Calculated properties

Crystal & Space group & Case & Method & Remark & Result \\
\hline
N vacancy near the interface of SiO2 on Si3N4 (model 2) & - & z = 2.2 Å into a-Si$_{3}$N$_{4}$ (z = 0 at interface 2), bonding neighbors: 3 Si & HISS & one site in one model; the same calculation in HSE06 missed its lab check & disproportionation energy U_eff for 2 D^q → D^(q+1) + D^(q−1), q = 0 -0.41 eV; disproportionation energy U_eff for 2 D^q → D^(q+1) + D^(q−1), q = -1 1.86 eV \\
titanium carbide TiC & Fm$\bar{3}$m & Rh diffusing by the vacancy mechanism, occupying the C lattice site, associated with a missing C atom & optB86b-vdW on r2SCAN geometries & the same calculation in r2SCAN missed its lab check & activation energy of diffusion at a fixed vacancy concentration 2.10 eV \\